Q: What does DFT (r2SCAN) give for the neutral chlorine vacancy (VCl) (6-fold site) in monoclinic Ac₄Cl₅Co (space group C2/m) (30-atom cell, from the pure elements)?
A: The E_form is 4.26 eV.

Task: estimate the DFT (r2SCAN) result for silver at the palladium position (AgPd) (11-fold site) in hexagonal GePd₂ (8.33% Ag).
Answer: density of states within about 0.4 eV of the Fermi energy 0.186 states/eV per atom